First-principles data

formula & system & theory & remark & result \\
\hline
Hf0.5Zr0.5O2:(Al,F) in the polar Pca2₁ phase, 6.25% cation-site Al and 3.12% anion-site F & stress-free, one SQS (Hf15Zr15Al2O62F2), homogeneous switching, polar layers become spacers and spacers become polar & DFT-r2SCAN & not checked against measurements; another path to the same state is lower & ferroelectric switching barrier 44.8 meV per formula unit \\
Ba,W-codoped polar orthorhombic HfO2 (Pca2₁) with 3.12% Ba and 3.12% W on the cation sites & zero stress, one Hf30BaWO64 SQS supercell, coherent switching path through the t-phase & DFT (LDA) & not checked against measurements; the tetragonal structure is distorted & ferroelectric switching barrier 64.1 meV per formula unit; energy of the polarization-reversed state with respect to the starting state, for a fixed dopant arrangement -11.0 meV per formula unit; spontaneous polarisation along c, taken as half the switched charge 55.8 μC/cm2 \\
Pca2₁ Hf0.75Zr0.25O2 with 6.25% Ca on cation sites, compensated by vacancies on 3.12% of O sites & stress-free, one SQS (Hf23Zr7Ca2O62), homogeneous switching, polar layers become spacers and spacers become polar & DFT (LDA) & not checked against measurements & ferroelectric switching barrier 60.7 meV per formula unit; energy of the polarization-reversed state with respect to the starting state, for a fixed dopant arrangement 49.3 meV per formula unit; spontaneous polarisation along c, taken as half the switched charge 49.2 μC/cm2 \\
Pca2₁ ZrO2 with 6.25% Nd on cation sites, compensated by vacancies on 1.56% of O sites & (001)-oriented film at -2% epitaxial strain, biaxial, one Zr30Nd2O63 special quasirandom structure, uniform switching in which polar layers become spacers and vice versa & DFT-PBEsol & not checked against measurements & ferroelectric switching barrier 35.1 meV per formula unit; energy of the polarization-reversed state with respect to the starting state, for a fixed dopant arrangement 29.0 meV per formula unit; spontaneous polarisation along c, taken as half the switched charge 52.0 μC/cm2 \\
wurtzite GaN with Nd on 25% of the cation sites & stress-free, one quasi-random Ga36Nd12N48 cell, lowest unconstrained path found for polarization reversal in 48 formula units & HSE06 on r²SCAN+rVV10 geometries & not checked against measurements; the saddle is unconfirmed & ferroelectric switching barrier 62.4 meV per formula unit \\
Pca21-phase HfO2 with strontium on 3.12% of its cation sites, 1.56% of its O sites vacant to compensate and a further 1.56% vacant without compensation & zero stress, one Hf31SrO62 SQS supercell, best unconstrained minimum-energy path found for switching 32 f.u. & HSE06 on r²SCAN+rVV10 geometries & not checked against measurements; may be too high; a path that begins at a vacancy wasn't tried & ferroelectric switching barrier 64.9 meV per formula unit \\
polar orthorhombic (Pca21) HfO2 with Sc on 12.5% of the cation sites and Mo on 6.25% of the cation sites & stress-free, one quasi-random Hf26Sc4Mo2O64 cell, uniform polarization reversal with oxygen crossing the cation planes, through Pbcm & r²SCAN+rVV10 & not checked against measurements & ferroelectric switching barrier 172.2 meV per formula unit; energy of the polarization-reversed state with respect to the starting state, for a fixed dopant arrangement -0.3 meV per formula unit; spontaneous polarisation along c, taken as half the switched charge 71.6 μC/cm2 \\
polar o-phase of ZrO2 (Pca2₁) & (011) film, ε_biax = +1%, homogeneous ferroelectric switching, oxygen-crossing path, Pbcm intermediate structure & HSE06 on r²SCAN+rVV10 geometries & not checked against measurements & ferroelectric switching barrier 166.0 meV per formula unit \\
Y,Mo-codoped polar orthorhombic Hf0.5Zr0.5O2 (Pca2₁) with 12.5% Y and 6.25% Mo on the cation sites & zero stress, one Hf13Zr13Y4Mo2O64 SQS supercell, coherent switching path through the t-phase & HSE06 on r²SCAN+rVV10 geometries & not checked against measurements; the tetragonal structure is distorted & ferroelectric switching barrier 18.5 meV per formula unit \\
wurtzite AlN with In on 4.17% of the cation sites and Lu on 4.17% of the cation sites & stress-free, one quasi-random Al44In2Lu2N48 cell, lowest unconstrained path found for polarization reversal in 48 formula units & HSE06 on r²SCAN+rVV10 geometries & not checked against measurements & ferroelectric switching barrier 81.1 meV per formula unit \\
titanium-doped ZrO2 in the polar Pca2_1 phase, Ti on 12.5% of cation sites & (111) film, +2% biaxial strain, Zr28Ti4O64 SQS cell, homogeneous polarization switching via the tetragonal phase & DFT-PBEsol & not checked against measurements; the polar phase is strongly distorted & ferroelectric switching barrier 29.6 meV per formula unit; energy of the polarization-reversed state with respect to the starting state, for a fixed dopant arrangement 11.4 meV per formula unit; spontaneous polarisation along c, taken as half the switched charge 41.8 μC/cm2 \\
Pca2₁ ZrO2 with 6.25% Tb on cation sites, compensated by vacancies on 1.56% of O sites & stress-free, one SQS (Zr30Tb2O63), homogeneous switching, polar layers become spacers and spacers become polar & r²SCAN+rVV10 & not checked against measurements & ferroelectric switching barrier 20.5 meV per formula unit; energy of the polarization-reversed state with respect to the starting state, for a fixed dopant arrangement 6.0 meV per formula unit; spontaneous polarisation along c, taken as half the switched charge 47.9 μC/cm2 \\
HfO2 (orthorhombic, Pca21, polar) with 3.12% of the anions replaced by N and 3.12% by H & mechanically free Hf32O60N2H2 cell, single-domain switching, spacer layers turning polar and polar layers nonpolar & HSE06 on r²SCAN+rVV10 geometries & not checked against measurements; may be too low, as this method's own top may lie elsewhere; another path to the same state is lower & ferroelectric switching barrier 75.2 meV per formula unit \\
wurtzite-structure AlN containing 12.5 at.% lithium and 25 at.% hafnium relative to total cations & zero stress, one Al30Hf12Li6N48 SQS supercell, coherent switching path through the planar layered-hexagonal structure & HSE06 on r²SCAN+rVV10 geometries & not checked against measurements & ferroelectric switching barrier 38.1 meV per formula unit \\
polar orthorhombic (Pca21) HfO2 with Al on 3.12% of the cation sites and H on 1.56% of the anion sites & stress-free, one quasi-random Hf31AlO63H cell, uniform polarization reversal with the polar and spacer layers swapping roles & DFT-PBEsol & not checked against measurements; another path to the same state is lower & ferroelectric switching barrier 91.1 meV per formula unit \\
Pca2₁ ZrO2 with 6.25% Ga on cation sites, compensated by vacancies on 1.56% of O sites & (001) film, -2% biaxial strain, Zr30Ga2O63 SQS cell, homogeneous polarization switching via the tetragonal phase & HSE06 on r²SCAN+rVV10 geometries & not checked against measurements & ferroelectric switching barrier 42.4 meV per formula unit \\
Pca2₁ Hf0.5Zr0.5O2 with 12.5% Ga on cation sites, compensated by vacancies on 3.12% of O sites & (001) thin film, +2% epitaxial strain, one Hf14Zr14Ga4O62 SQS supercell, lowest unconstrained path found for ferroelectric switching of 32 f.u. & HSE06 on r²SCAN+rVV10 geometries & not checked against measurements; the polar phase is strongly distorted & ferroelectric switching barrier 61.3 meV per formula unit \\
Pca2₁ HfO2 with 6.25% La on cation sites, compensated by vacancies on 1.56% of O sites & (001) film, -2% biaxial strain, Hf30La2O63 SQS cell, homogeneous polarization switching via the tetragonal phase & DFT-PBEsol & not checked against measurements; the tetragonal structure is distorted & ferroelectric switching barrier 70.0 meV per formula unit; energy of the polarization-reversed state with respect to the starting state, for a fixed dopant arrangement 46.6 meV per formula unit; spontaneous polarisation along c, taken as half the switched charge 52.8 μC/cm2 \\
tin-doped ZrO2 in the polar Pca2_1 phase, Sn on 6.25% of cation sites & (001) layer under equibiaxial strain of 0%, one Zr30Sn2O64 special quasi-random cell, domain-wall-free switching through Pbcm with oxygen displaced across the cation layers & DFT-PBEsol & not checked against measurements & ferroelectric switching barrier 136.9 meV per formula unit; energy of the polarization-reversed state with respect to the starting state, for a fixed dopant arrangement 0.2 meV per formula unit; spontaneous polarisation along c, taken as half the switched charge 68.3 μC/cm2 \\
Gd-substituted wurtzite GaN (33.3% cation-site substitution) & (0001) thin film, -3% epitaxial strain, one Ga32Gd16N48 SQS supercell, lowest unconstrained path found for ferroelectric switching of 48 f.u. & DFT (LDA) & not checked against measurements & ferroelectric switching barrier 53.2 meV per formula unit \\
Pca2₁ Hf0.5Zr0.5O2 with 3.12% Ba on cation sites, compensated by vacancies on 1.56% of O sites & (001) thin film, 0% epitaxial strain, one Zr16Hf15BaO63 SQS supercell, lowest unconstrained path found for ferroelectric switching of 32 f.u. & DFT (LDA) & not checked against measurements; the path passes a structure below both polar states & ferroelectric switching barrier 28.4 meV per formula unit \\
wurtzite-structure AlN containing 8.33 at.% zinc and 8.33 at.% hafnium relative to total cations & (0001) thin film, -1% epitaxial strain, one Al40Zn4Hf4N48 SQS supercell, lowest unconstrained path found for ferroelectric switching of 48 f.u. & HSE06 on r²SCAN+rVV10 geometries & not checked against measurements & ferroelectric switching barrier 85.9 meV per formula unit \\
wurtzite AlN with Mg on 16.7% of the cation sites and Sn on 16.7% of the cation sites & stress-free, one quasi-random Al32Mg8Sn8N48 cell, lowest unconstrained path found for polarization reversal in 48 formula units & HSE06 on r²SCAN+rVV10 geometries & not checked against measurements & ferroelectric switching barrier 71.7 meV per formula unit \\
polar orthorhombic (Pca21) HfO2 with Al on 6.25% of the cation sites and Mo on 3.12% of the cation sites & stress-free, one quasi-random Hf29Al2MoO64 cell, lowest unconstrained path found for polarization reversal in 32 formula units & HSE06 on r²SCAN+rVV10 geometries & not checked against measurements; the saddle is unconfirmed & ferroelectric switching barrier 26.3 meV per formula unit \\
ZrO2:(La,H) in the polar Pca2₁ phase, 3.12% cation-site La and 1.56% anion-site H & zero stress, one Zr31LaO63H SQS supercell, best unconstrained minimum-energy path found for switching 32 f.u. & DFT-r2SCAN & not checked against measurements; its saddle is one of uniform reversal & ferroelectric switching barrier 41.1 meV per formula unit \\
wurtzite-structure AlN containing 16.7 at.% zinc and 16.7 at.% silicon relative to total cations & (0001) thin film, in-plane biaxial strain 0%, one Al32Zn8Si8N48 quasirandom supercell, homogeneous ferroelectric switching along the path through the planar h-BN-like configuration & DFT-PBEsol & not checked against measurements & ferroelectric switching barrier 470.0 meV per formula unit; energy of the polarization-reversed state with respect to the starting state, for a fixed dopant arrangement 0.2 meV per formula unit; spontaneous polarisation along c, taken as half the switched charge 137.4 μC/cm2 \\
wurtzite-structure GaN containing 8.33 at.% beryllium and 8.33 at.% germanium relative to total cations & zero stress, one Ga40Be4Ge4N48 SQS supercell, coherent switching path through the planar layered-hexagonal structure & HSE06 on r²SCAN+rVV10 geometries & not checked against measurements & ferroelectric switching barrier 451.6 meV per formula unit \\
polar orthorhombic (Pca21) Hf0.5Zr0.5O2 with Lu on 6.25% of the cation sites and compensating vacancies on 1.56% of the O sites & (111) film at 0% biaxial strain, one quasi-random Hf15Zr15Lu2O63 cell, lowest unconstrained path found for polarization reversal in 32 formula units & DFT (LDA) & not checked against measurements; its saddle is one of uniform reversal & ferroelectric switching barrier 36.8 meV per formula unit \\
La,V-codoped polar orthorhombic ZrO2 (Pca2₁) with 3.12% La and 3.12% V on the cation sites & stress-free, one SQS (Zr30LaVO64), homogeneous switching, polar layers become spacers and spacers become polar & DFT-r2SCAN & not checked against measurements & ferroelectric switching barrier 22.4 meV per formula unit; energy of the polarization-reversed state with respect to the starting state, for a fixed dopant arrangement -0.4 meV per formula unit; spontaneous polarisation along c, taken as half the switched charge 44.6 μC/cm2 \\
Hf-substituted wurtzite AlN (cation-site fraction 6.25%) with compensating cation vacancies (cation-site fraction 2.08%) & (0001) thin film, in-plane biaxial strain +2%, one Al44Hf3N48 quasirandom supercell, homogeneous ferroelectric switching along the path through the planar h-BN-like configuration & DFT-PBEsol & not checked against measurements & ferroelectric switching barrier 190.8 meV per formula unit; energy of the polarization-reversed state with respect to the starting state, for a fixed dopant arrangement 1.5 meV per formula unit; spontaneous polarisation along c, taken as half the switched charge 116.7 μC/cm2 \\
polar orthorhombic (Pca21) ZrO2 with Sr on 6.25% of the cation sites and Mo on 6.25% of the cation sites & stress-free, one quasi-random Zr28Sr2Mo2O64 cell, lowest unconstrained path found for polarization reversal in 32 formula units & r²SCAN+rVV10 & not checked against measurements; the path passes a structure below both polar states; its saddle is one of uniform reversal & ferroelectric switching barrier 2.4 meV per formula unit \\
Pca2₁ HfO2 with 6.25% Lu on cation sites, compensated by vacancies on 1.56% of O sites & (111)-oriented film at +2% epitaxial strain, biaxial, one Hf30Lu2O63 special quasirandom structure, uniform switching in which polar layers become spacers and vice versa & DFT-PBEsol & not checked against measurements; another path to the same state is lower & ferroelectric switching barrier 73.7 meV per formula unit \\